Relaxed structures from a DFT study of a C vacancy near the interface of SiO2 on 4H-SiC(1-100)

They can include metastable forms and reference structures, such as a clean host or a free molecule. Learned potentials proposed many of the starting structures, and made any amorphous part.

A periodic cell (C79H4O69Si112, charge -4), relaxed in r2SCAN:
264
Lattice="12.3112 0 0 0 10.0772 0 -0.1149 0.7693 25.09" pbc="T T T"
Si 7.609 5.145 0.201
Si 4.525 5.283 0.189
C 7.69 7.003 0.197
C 4.558 7.196 0.152
H 3.012 10.033 0.181
Si 1.456 5.318 0.336
C 1.433 7.209 0.27
Si 10.714 5.198 0.388
C 10.667 7.095 0.42
Si 6.154 7.787 1.041
Si 3.033 2.777 1.141
C 6.062 4.561 1.054
C 9.148 4.571 1.149
Si 3.027 7.778 1.147
C 6.216 9.64 1.087
Si 6.13 2.66 1.16
Si 9.183 2.729 1.213
Si 12.277 2.672 1.183
C 12.286 4.567 1.178
C 3.024 4.68 1.183
Si 12.21 7.799 1.235
C 3.029 9.643 1.207
Si 9.073 7.816 1.273
C 12.153 9.664 1.262
Si 8.154 10.085 1.734
Si 4.656 0.185 1.993
C 1.524 2.1 2.035
C 4.559 2.091 2.008
C 7.671 2.082 2.036
Si 1.467 0.204 2.06
C 10.758 2.147 2.094
Si 10.585 0.242 2.198
C 6.152 7.113 2.845
Si 6.126 5.213 2.874
Si 9.181 5.207 2.942
C 3.048 7.139 2.925
Si 12.278 5.21 2.966
Si 3.049 5.252 2.955
C 9.213 7.063 2.998
C 12.277 7.108 2.971
Si 1.518 2.708 3.828
Si 4.59 2.698 3.797
Si 7.669 2.669 3.783
C 1.516 4.599 3.846
C 4.592 4.595 3.803
C 7.647 4.574 3.808
C 10.738 4.592 3.844
Si 1.51 7.754 3.834
Si 4.619 7.751 3.773
Si 7.682 7.75 3.807
C 1.516 9.64 3.835
C 4.624 9.632 3.782
C 7.742 9.605 3.776
Si 10.751 2.713 3.85
Si 10.735 7.741 3.862
C 10.774 9.619 3.933
Si 6.194 0.17 4.634
Si 3.082 0.183 4.689
Si 9.209 0.163 4.733
C -0.015 2.081 4.726
C 3.057 2.08 4.703
C 6.131 2.066 4.679
C 9.211 2.07 4.723
Si -0.015 0.183 4.755
Si 1.51 5.224 5.622
Si 4.595 5.225 5.581
Si 7.664 5.217 5.58
Si 10.738 5.23 5.613
C 1.51 7.118 5.614
C 4.599 7.12 5.568
C 7.665 7.106 5.595
C 10.748 7.115 5.636
Si 6.138 2.688 6.446
C 6.149 9.632 6.448
Si -0.025 2.701 6.494
Si 3.052 2.699 6.476
Si 9.212 2.694 6.488
C 3.059 4.591 6.497
C 6.125 4.58 6.466
C 9.207 4.585 6.492
C 12.276 4.592 6.51
Si -0.026 7.748 6.518
Si 3.059 7.746 6.484
Si 6.144 7.748 6.468
Si 9.197 7.747 6.502
C -0.011 9.63 6.526
C 3.067 9.63 6.473
C 9.223 9.629 6.52
C 4.601 2.072 7.333
Si 4.613 10.252 7.335
C 1.509 2.069 7.373
C 7.669 2.066 7.363
C 10.756 2.082 7.406
Si 1.526 10.24 7.384
Si 7.679 10.239 7.367
Si 10.758 10.259 7.401
Si 6.124 5.222 8.23
C 6.141 7.111 8.245
Si 3.066 5.221 8.277
Si 9.217 5.224 8.264
Si 12.264 5.227 8.287
C 3.064 7.112 8.27
C 9.211 7.113 8.28
C 12.271 7.112 8.301
Si 1.498 2.69 9.136
Si 4.602 2.701 9.085
Si 7.67 2.697 9.126
C 7.659 4.589 9.104
Si 1.517 7.746 9.138
Si 4.625 7.733 9.132
Si 7.673 7.749 9.138
C 4.609 9.618 9.123
Si 10.756 2.711 9.188
C 1.498 4.584 9.156
C 4.615 4.586 9.169
C 10.735 4.6 9.219
Si 10.732 7.75 9.181
C 1.514 9.621 9.169
C 7.684 9.625 9.152
C 10.765 9.638 9.193
C 3.063 2.041 9.924
C 6.116 2.066 9.973
C 9.205 2.078 10.033
Si 3.058 10.227 10.024
Si 6.151 10.26 10.01
C -0.009 2.096 10.117
Si 0.003 10.271 10.104
Si 9.208 10.276 10.061
Si 7.649 5.233 10.843
Si 1.488 5.233 10.912
C 1.523 7.123 10.935
C 4.664 7.103 10.926
C 7.683 7.13 10.946
Si 4.652 5.21 10.971
Si 10.72 5.248 11.015
C 10.713 7.138 10.999
Si 3.044 2.689 11.611
Si 6.069 2.667 11.714
Si 9.209 2.674 11.796
C 3.038 4.581 11.752
C 9.124 4.556 11.784
Si 3.121 7.694 11.774
Si -0.033 7.76 11.809
Si 6.167 7.799 11.831
C 3.088 9.556 11.811
C 6.133 9.661 11.78
Si -0.011 2.735 11.918
C 6.208 4.545 11.867
C -0.041 4.636 11.934
Si 9.187 7.811 11.879
C -0.023 9.611 11.902
C 9.229 9.68 11.852
C 1.612 2.034 12.639
C 4.519 2.076 12.608
C 7.606 2.103 12.63
Si 1.57 10.226 12.649
Si 7.651 10.329 12.642
C 10.738 2.071 12.723
Si 4.598 10.254 12.665
Si 10.762 10.27 12.785
O 8.698 4.942 13.165
O 3.278 6.917 13.242
O -0.061 7.092 13.322
Si 2.988 5.324 13.445
Si 7.152 4.438 13.513
O 6.391 7.484 13.475
O 8.988 7.555 13.528
Si 0.093 5.493 13.6
H 10.674 2.463 13.747
O 7.312 2.836 13.908
O 2.115 2.521 13.968
Si 3.757 2.767 14.116
H 4.637 9.836 14.089
O 1.566 5.239 14.215
O 1.716 9.72 14.214
O 7.619 9.726 14.188
O 3.998 4.398 14.347
Si 7.663 8.102 14.322
O 10.819 9.851 14.396
O 11.393 5.088 14.81
O 6.644 5.121 14.869
O 4.187 2.08 15.502
Si 1.755 9.01 15.642
O 2.787 7.749 15.75
O 7.655 7.822 15.934
Si 11.187 9.419 15.901
O 0.237 8.526 15.986
Si 11.331 4.686 16.363
Si 6.099 5.165 16.373
O 11.018 3.098 16.473
O 5.067 6.417 16.479
O 9.963 8.683 16.638
O 2.273 10.105 16.747
O 11.519 0.613 16.838
Si 3.974 7.534 16.837
Si 4.183 2.848 16.915
O 5.473 3.795 16.976
O 2.945 3.873 17.116
O 10.112 5.456 17.082
O 4.615 9.032 17.114
O 0.434 4.936 17.16
Si 8.5 8.356 17.24
O 7.402 5.275 17.283
Si 11.694 2.038 17.49
O 0.932 2.433 17.742
Si 3.572 10.16 17.721
O 4.157 1.584 17.945
Si 1.523 3.94 17.858
Si 8.789 5.536 18.012
O 7.767 9.637 17.978
O 3.224 7.116 18.221
O 8.671 7.144 18.349
O 11.023 2.158 18.948
O 8.898 4.356 19.138
O 3.159 9.608 19.193
O 1.801 4.353 19.392
Si 8.002 10.206 19.52
Si 3.314 8.028 19.565
O 9.578 9.808 19.639
O 7.874 1.797 19.78
O 4.808 7.788 20.117
Si 8.54 3.263 20.326
O 11.685 8.188 20.347
O 2.068 7.622 20.482
O 6.986 9.325 20.481
Si 11.264 2.18 20.553
Si 10.654 9.391 20.776
Si 1.194 4.366 20.897
O 0.182 3.109 21.016
O 11.521 0.664 21.061
O 9.885 2.808 21.108
O 0.367 5.762 21.052
Si 0.591 7.371 21.097
Si 6.068 8.084 21.098
O 6.888 6.691 21.261
O 7.758 4.218 21.401
O 2.418 4.171 21.957
O 9.66 8.995 21.961
Si 7.781 5.669 22.185
O 9.209 6.472 22.335
O 5.381 8.363 22.515
O 0.578 7.92 22.589
Si 9.339 7.927 23.113
O 2.844 9.023 23.144
Si 2.727 4.531 23.524
O 7.531 1.062 23.626
Si 4.394 8.966 23.644
O 4.086 5.425 23.749
O 7.304 5.428 23.707
Si 1.318 8.829 23.703
O 0.593 10.301 23.716
O 4.882 10.53 23.698
O 1.447 5.462 23.906
O 7.949 8.253 23.906
O 10.302 0.851 24.088
H 10.671 5.569 24.06
O 10.619 8.143 24.075
Si 6.129 1.133 24.513
Si 8.817 1.365 24.649
O 2.825 3.27 24.567
Si 11.83 1.039 24.659
O 5.889 2.741 24.747
O 9.065 3.01 24.724
O 12.152 2.655 24.788

A periodic cell (C79H4O69Si112, charge -4), relaxed in r2SCAN:
264
Lattice="12.3112 0 0 0 10.0772 0 -0.1149 0.7693 25.09" pbc="T T T"
Si 7.664 5.215 0.227
Si 4.561 5.302 0.2
C 7.834 7.124 0.241
C 1.547 7.188 0.24
C 4.669 7.216 0.183
H 3.07 10.033 0.181
Si 10.774 5.111 0.346
Si 1.492 5.298 0.33
C 10.817 6.962 0.361
Si 3.03 2.775 1.142
C 6.096 4.603 1.058
C 9.166 4.58 1.148
Si 3.095 7.779 1.149
Si 6.242 7.809 1.104
C 12.197 9.623 1.127
Si 12.27 2.619 1.185
Si 6.119 2.713 1.161
Si 9.194 2.739 1.214
C 0.012 4.52 1.179
C 3.054 4.677 1.185
Si 12.297 7.776 1.169
C 3.071 9.644 1.208
C 6.271 9.68 1.224
Si 9.361 7.812 1.267
Si 10.225 10.093 1.746
Si 1.446 0.178 2.016
Si 4.639 0.212 2.039
C 1.529 2.077 2.037
C 4.563 2.112 2.01
C 10.707 2.077 2.041
C 7.625 2.159 2.087
Si 7.818 0.256 2.19
Si 6.127 5.228 2.893
Si 9.188 5.214 2.94
Si 12.278 5.2 2.946
C 3.064 7.14 2.925
C 6.162 7.125 2.88
C 12.284 7.101 2.934
Si 3.05 5.254 2.956
C 9.206 7.07 2.994
Si 1.502 2.696 3.817
Si 4.574 2.712 3.809
Si 7.649 2.72 3.843
Si 10.728 2.668 3.791
C 1.515 4.593 3.839
C 4.591 4.605 3.812
C 7.646 4.6 3.827
C 10.734 4.573 3.823
Si 1.503 7.749 3.814
Si 4.61 7.761 3.795
Si 7.68 7.75 3.831
Si 10.734 7.75 3.837
C 1.48 9.63 3.803
C 4.588 9.645 3.817
C 10.673 9.603 3.791
C 7.637 9.628 3.925
Si 3.029 0.183 4.689
Si 6.109 0.188 4.74
Si 9.21 0.165 4.733
Si 12.212 0.169 4.651
C 3.038 2.081 4.703
C 6.105 2.083 4.707
C 9.193 2.072 4.723
C 12.269 2.07 4.697
Si 1.502 5.222 5.612
Si 4.587 5.232 5.59
Si 7.66 5.232 5.598
Si 10.735 5.221 5.592
C 1.507 7.116 5.601
C 4.597 7.126 5.582
C 7.663 7.119 5.611
C 10.746 7.106 5.618
Si 3.03 2.701 6.475
Si 6.116 2.702 6.47
Si 9.201 2.697 6.487
Si 12.264 2.692 6.468
C 3.049 4.594 6.498
C 6.116 4.592 6.478
C 9.202 4.588 6.492
C 12.267 4.585 6.497
Si 3.045 7.749 6.482
Si 9.205 7.75 6.5
Si 12.276 7.748 6.497
Si 6.135 7.754 6.489
C 3.039 9.633 6.474
C 6.11 9.636 6.511
C 9.208 9.63 6.521
C 12.263 9.632 6.468
C 4.575 2.079 7.343
C 1.483 2.068 7.361
C 7.654 2.072 7.367
C 10.741 2.083 7.4
Si 1.489 10.239 7.357
Si 7.667 10.244 7.38
Si 4.571 10.259 7.364
Si 10.744 10.259 7.387
Si 6.117 5.228 8.24
Si 3.056 5.226 8.278
Si 9.213 5.229 8.262
Si 12.257 5.226 8.273
C 3.059 7.116 8.27
C 6.136 7.115 8.258
C 9.21 7.116 8.28
C 12.266 7.113 8.287
Si 1.478 2.69 9.126
Si 4.583 2.705 9.091
Si 7.657 2.701 9.128
C 7.654 4.593 9.106
Si 1.505 7.75 9.131
Si 4.617 7.736 9.141
Si 7.671 7.754 9.144
C 4.585 9.62 9.141
Si 10.744 2.711 9.181
C 1.488 4.585 9.151
C 4.606 4.591 9.176
C 10.731 4.601 9.216
Si 10.733 7.752 9.177
C 1.491 9.625 9.155
C 7.676 9.63 9.162
C 10.757 9.64 9.185
C 3.04 2.046 9.923
C 6.1 2.068 9.974
C 9.192 2.082 10.029
Si 3.033 10.231 10.022
Si 6.137 10.261 10.014
C -0.026 2.097 10.115
Si -0.01 10.27 10.098
Si 9.202 10.279 10.059
Si 7.648 5.236 10.844
Si 1.483 5.236 10.908
C 1.52 7.125 10.93
C 4.661 7.105 10.931
C 7.683 7.133 10.95
Si 4.646 5.214 10.975
Si 10.718 5.251 11.01
C 10.714 7.141 10.996
Si 3.029 2.693 11.61
Si 6.06 2.669 11.714
Si 9.201 2.676 11.793
C 3.031 4.584 11.752
C 9.122 4.556 11.78
Si 3.116 7.697 11.775
Si -0.034 7.764 11.804
Si 6.165 7.803 11.833
C 3.08 9.559 11.81
C 6.13 9.665 11.784
Si -0.021 2.739 11.917
C 6.205 4.548 11.868
C -0.046 4.64 11.935
Si 9.189 7.813 11.878
C -0.025 9.616 11.901
C 9.23 9.682 11.851
C 1.602 2.039 12.643
C 4.507 2.079 12.603
C 7.599 2.106 12.629
Si 7.649 10.331 12.642
C 10.729 2.075 12.723
Si 1.565 10.229 12.652
Si 4.592 10.256 12.663
Si 10.762 10.273 12.787
O 8.701 4.942 13.161
O 3.269 6.919 13.242
O -0.06 7.098 13.319
Si 2.982 5.327 13.445
Si 7.155 4.44 13.51
O 6.395 7.489 13.478
O 8.993 7.557 13.528
Si 0.088 5.5 13.601
H 10.663 2.467 13.746
O 7.305 2.839 13.906
O 2.107 2.523 13.97
Si 3.75 2.771 14.113
H 4.633 9.842 14.088
O 1.56 5.24 14.216
O 1.724 9.73 14.217
O 7.627 9.729 14.188
O 3.995 4.401 14.343
Si 7.67 8.104 14.323
O 10.831 9.858 14.398
O 11.392 5.102 14.817
O 6.66 5.126 14.867
O 4.188 2.085 15.496
Si 1.771 9.016 15.644
O 2.805 7.755 15.745
O 7.666 7.826 15.935
Si 11.202 9.422 15.903
O 0.253 8.533 15.987
Si 11.344 4.687 16.368
Si 6.12 5.168 16.372
O 11.041 3.096 16.461
O 5.092 6.423 16.466
O 9.981 8.673 16.63
Si 4.002 7.542 16.823
O 2.293 10.106 16.752
O 11.523 0.612 16.851
Si 4.197 2.854 16.909
O 5.49 3.797 16.967
O 2.964 3.883 17.114
O 10.129 5.445 17.104
O 4.642 9.042 17.094
O 0.449 4.936 17.163
Si 8.518 8.357 17.238
O 7.421 5.271 17.285
Si 11.715 2.043 17.488
O 0.958 2.43 17.726
Si 3.6 10.164 17.715
O 4.179 1.59 17.938
Si 1.542 3.94 17.857
Si 8.801 5.537 18.026
O 7.798 9.647 17.974
O 3.268 7.12 18.213
O 8.683 7.148 18.349
O 11.055 2.197 18.947
O 8.899 4.369 19.166
O 3.208 9.608 19.191
O 1.824 4.346 19.392
Si 8.05 10.204 19.517
Si 3.365 8.027 19.558
O 9.626 9.8 19.619
O 7.916 1.792 19.801
O 4.859 7.787 20.11
Si 8.579 3.263 20.351
O 11.727 8.166 20.37
O 2.118 7.611 20.465
O 7.04 9.316 20.477
Si 11.31 2.178 20.555
Si 10.701 9.385 20.763
Si 1.238 4.36 20.906
O 11.592 0.647 20.996
O 0.228 3.103 21.031
O 9.931 2.804 21.113
O 0.42 5.758 21.073
Si 0.651 7.367 21.106
Si 6.133 8.06 21.077
O 6.952 6.665 21.217
O 7.808 4.199 21.456
O 9.688 9.003 21.941
O 2.477 4.168 21.954
Si 7.827 5.676 22.197
O 9.257 6.475 22.333
O 5.486 8.313 22.513
O 0.699 7.934 22.59
Si 9.378 7.937 23.099
O 3.017 9.022 23.14
Si 2.77 4.53 23.524
O 0.849 10.343 23.644
O 10.617 1.052 23.667
O 7.329 5.516 23.728
Si 1.481 8.835 23.683
Si 4.554 8.951 23.663
O 4.116 5.452 23.759
O 5.161 10.475 23.752
O 1.474 5.433 23.902
O 7.982 8.239 23.892
O 7.842 0.906 24.035
H 10.691 5.416 24.034
O 10.656 8.165 24.051
Si 12.028 1.06 24.537
Si 6.332 1.119 24.641
O 2.894 3.27 24.566
Si 9.325 1.382 24.656
O 9.109 3.031 24.723
O -0.015 2.677 24.77
O 6.021 2.725 24.77

A periodic cell (C79H4O69Si112, charge -3, net moment 1 μB), relaxed in r2SCAN:
264
Lattice="12.3112 0 0 0 10.0772 0 -0.1149 0.7693 25.09" pbc="T T T"
Si 7.606 5.145 0.196
Si 4.522 5.283 0.187
C 7.688 7.003 0.198
C 4.557 7.196 0.153
H 3.011 10.033 0.183
Si 1.454 5.318 0.334
C 1.432 7.209 0.272
Si 10.712 5.2 0.387
C 10.665 7.099 0.423
Si 6.152 7.787 1.038
Si 3.031 2.778 1.138
C 6.06 4.562 1.057
C 9.145 4.574 1.149
Si 3.027 7.778 1.144
C 6.218 9.64 1.089
Si 6.13 2.66 1.157
Si 9.181 2.731 1.21
Si 12.276 2.673 1.179
C 12.284 4.568 1.18
C 3.021 4.68 1.186
Si 12.211 7.799 1.233
C 3.028 9.642 1.21
Si 9.069 7.813 1.273
C 12.149 9.664 1.264
Si 8.155 10.083 1.727
Si 4.656 0.186 1.991
C 1.522 2.1 2.034
C 4.557 2.092 2.008
C 7.671 2.081 2.034
Si 1.465 0.206 2.058
C 10.757 2.15 2.092
Si 10.585 0.247 2.198
C 6.153 7.113 2.848
Si 6.124 5.213 2.873
Si 9.18 5.207 2.94
C 3.05 7.139 2.927
Si 12.276 5.21 2.965
Si 3.048 5.252 2.953
C 9.216 7.064 3.002
C 12.279 7.108 2.974
Si 1.516 2.707 3.822
Si 4.588 2.698 3.793
Si 7.669 2.668 3.778
Si 10.749 2.713 3.846
C 1.514 4.599 3.849
C 4.59 4.595 3.805
C 7.645 4.574 3.81
C 10.736 4.592 3.845
Si 1.513 7.754 3.833
Si 4.62 7.752 3.773
Si 7.682 7.751 3.808
C 1.515 9.64 3.837
C 4.623 9.633 3.784
C 7.739 9.604 3.783
Si 10.737 7.741 3.862
C 10.773 9.62 3.936
Si 6.194 0.169 4.63
Si 3.08 0.182 4.685
Si 9.206 0.163 4.729
C -0.017 2.081 4.726
C 3.054 2.08 4.701
C 6.129 2.067 4.678
C 9.209 2.07 4.721
Si -0.014 0.183 4.751
Si 1.51 5.226 5.62
Si 4.597 5.224 5.578
Si 7.664 5.219 5.578
Si 10.739 5.229 5.609
C 1.515 7.12 5.619
C 4.603 7.12 5.573
C 7.669 7.106 5.6
C 10.752 7.115 5.64
Si 6.137 2.689 6.441
Si -0.027 2.702 6.49
Si 3.052 2.699 6.47
Si 9.212 2.695 6.483
C 3.059 4.592 6.499
C 6.125 4.581 6.467
C 9.207 4.587 6.493
C 12.275 4.594 6.512
Si -0.024 7.747 6.518
Si 3.065 7.744 6.481
Si 6.147 7.747 6.467
Si 9.202 7.745 6.499
C -0.01 9.63 6.529
C 3.066 9.63 6.475
C 6.151 9.632 6.453
C 9.223 9.629 6.523
C 4.599 2.073 7.328
Si 4.612 10.254 7.335
C 1.508 2.073 7.369
C 7.669 2.07 7.36
C 10.756 2.083 7.404
Si 1.526 10.247 7.383
Si 7.68 10.246 7.366
Si 10.758 10.26 7.401
Si 6.127 5.221 8.228
C 6.145 7.113 8.248
Si 3.063 5.222 8.279
Si 9.213 5.225 8.263
Si 12.267 5.225 8.287
C -0.034 7.113 8.306
C 3.069 7.114 8.275
C 9.215 7.115 8.283
Si 1.496 2.691 9.132
Si 4.603 2.699 9.077
Si 7.669 2.699 9.121
C 7.659 4.59 9.105
Si 1.521 7.745 9.148
Si 4.629 7.732 9.139
Si 7.677 7.748 9.147
C 4.609 9.617 9.123
Si 10.756 2.709 9.184
C 1.498 4.584 9.158
C 4.615 4.588 9.17
C 10.733 4.601 9.219
Si 10.735 7.748 9.187
C 1.515 9.623 9.168
C 7.685 9.627 9.152
C 10.765 9.637 9.193
C 3.063 2.043 9.921
C 6.115 2.066 9.969
C 9.203 2.078 10.03
Si 3.063 10.225 10.017
Si 6.146 10.259 10.004
C -0.01 2.095 10.115
Si -0.002 10.268 10.097
Si 9.212 10.273 10.056
Si 7.652 5.232 10.845
Si 1.491 5.232 10.916
C 1.526 7.122 10.941
C 4.668 7.105 10.932
C 7.685 7.13 10.949
Si 4.653 5.214 10.974
Si 10.721 5.251 11.017
C 10.716 7.141 11.004
Si 3.043 2.69 11.612
Si 6.072 2.667 11.714
Si 9.211 2.677 11.796
C 3.041 4.581 11.752
C 9.125 4.556 11.783
Si 3.122 7.694 11.779
Si -0.029 7.76 11.813
Si 6.172 7.799 11.834
C 3.088 9.56 11.807
C 6.138 9.665 11.776
Si -0.01 2.74 11.921
C 6.209 4.544 11.865
C -0.04 4.639 11.934
Si 9.187 7.812 11.882
C -0.019 9.615 11.899
C 9.229 9.684 11.85
C 1.615 2.039 12.645
C 4.52 2.08 12.603
C 7.607 2.108 12.633
C 10.739 2.075 12.722
Si 1.572 10.223 12.663
Si 4.6 10.259 12.663
Si 7.652 10.329 12.653
Si 10.764 10.275 12.79
O 8.699 4.942 13.161
O 3.285 6.917 13.243
O -0.062 7.095 13.324
Si 2.993 5.325 13.449
Si 7.154 4.441 13.518
O 6.39 7.489 13.475
O 8.985 7.558 13.527
Si 0.09 5.495 13.607
H 10.673 2.467 13.746
O 7.313 2.836 13.902
O 2.12 2.517 13.964
Si 3.763 2.766 14.121
H 4.636 9.83 14.08
O 1.568 5.238 14.207
O 1.718 9.717 14.216
O 7.618 9.725 14.189
O 4.003 4.396 14.342
Si 7.662 8.099 14.332
O 10.819 9.842 14.387
O 11.391 5.082 14.807
O 6.643 5.12 14.869
O 4.192 2.078 15.501
O 2.786 7.747 15.749
Si 1.754 9.007 15.651
O 7.652 7.823 15.937
Si 11.185 9.417 15.901
O 0.234 8.524 15.979
Si 11.329 4.685 16.366
Si 6.099 5.165 16.379
O 11.014 3.098 16.473
O 5.065 6.415 16.472
O 9.957 8.684 16.63
O 2.273 10.107 16.746
O 11.52 0.616 16.825
Si 3.974 7.532 16.84
Si 4.184 2.846 16.92
O 5.474 3.793 16.973
O 2.944 3.87 17.108
O 10.111 5.46 17.078
O 4.613 9.032 17.11
O 0.436 4.936 17.153
Si 8.499 8.358 17.248
O 7.405 5.277 17.281
Si 11.693 2.037 17.489
O 0.931 2.432 17.734
Si 3.571 10.157 17.725
O 4.157 1.581 17.945
Si 1.523 3.939 17.855
Si 8.791 5.536 18.015
O 7.766 9.639 17.978
O 3.226 7.113 18.223
O 8.673 7.144 18.351
O 11.025 2.149 18.946
O 8.899 4.354 19.137
O 3.156 9.604 19.193
O 1.801 4.351 19.388
Si 8 10.207 19.523
Si 3.312 8.024 19.569
O 9.576 9.805 19.639
O 7.874 1.797 19.781
O 4.804 7.788 20.124
Si 8.542 3.262 20.326
O 11.68 8.184 20.349
O 2.064 7.619 20.483
O 6.984 9.325 20.481
Si 11.265 2.175 20.553
Si 10.652 9.388 20.776
Si 1.193 4.362 20.893
O 0.185 3.102 21.013
O 11.519 0.66 21.064
O 9.888 2.808 21.107
O 0.365 5.756 21.052
Si 0.586 7.366 21.097
Si 6.068 8.084 21.098
O 6.89 6.693 21.262
O 7.762 4.218 21.402
O 2.417 4.17 21.956
O 9.657 8.996 21.964
Si 7.781 5.668 22.184
O 9.207 6.471 22.347
O 5.388 8.364 22.52
O 0.575 7.914 22.591
Si 9.339 7.928 23.115
O 2.843 9.018 23.145
Si 2.725 4.528 23.52
O 7.529 1.061 23.627
Si 4.393 8.965 23.641
O 7.299 5.427 23.707
Si 1.316 8.826 23.699
O 0.594 10.3 23.72
O 4.876 10.53 23.704
O 4.083 5.423 23.753
O 1.445 5.458 23.909
O 7.951 8.26 23.915
O 10.301 0.852 24.09
H 10.671 5.569 24.061
O 10.618 8.146 24.08
Si 6.127 1.133 24.511
Si 8.816 1.369 24.642
O 2.824 3.269 24.569
Si 11.829 1.038 24.656
O 5.887 2.74 24.748
O 9.063 3.013 24.722
O 12.152 2.655 24.789
